First-principles data

[DFT (r2SCAN)] MgIn2ZrN4 in Pmn21: ρ_calc = 5.61 g cm⁻³, cohesive energy = 4.69 eV atom⁻¹
[hybrid DFT (HSE06)] PbTiO3 in P4mm: calculated bandgap energy = 2.90 eV
[r2SCAN+U] Fe2Cr2O9 in C2/m: calculated bandgap energy = 2.32 eV
[hybrid DFT (HSE06)] Lu2NCl3 in P21/m: calculated bandgap energy = 4.46 eV
[DFT (r2SCAN)] Cu2Cd(CN)4 in C2/m: ρ_calc = 3.09 g cm⁻³, formation energy ΔEcp relative to the most competing phases = 315 meV atom⁻¹, cohesive energy = 5.01 eV atom⁻¹
[DFT-PBE] Cs12Ag2S5 in Imm2: ρ_calc = 3.23 g cm⁻³, formation energy ΔEcp relative to the most competing phases = 42 meV atom⁻¹, cohesive energy = 2.29 eV atom⁻¹
[DFT (r2SCAN)] Ti4IrPtB2 in I4/mcm: total magnetic moment per atom = 0.11 Bohr magnetons per atom
[hybrid DFT (HSE06)] Ag4BeF4 in F-43m: total magnetic moment per atom = 0.00 Bohr magnetons per atom
[DFT-PBE] RbSn in C2/c: heat of formation = -0.28 eV atom⁻¹
[r2SCAN+rVV10] CrZr3O9 in P-3: volume per atom = 14.1 Å^3/atom
[r2SCAN+D4] N2H2O7Br2 in C2, spin-paired calculation: calculated smallest direct band-gap energy Eg,dir = 3.26 eV
[DFT (r2SCAN)] Sc6Ta3N7 in R-3m: heat of formation = -1.82 eV atom⁻¹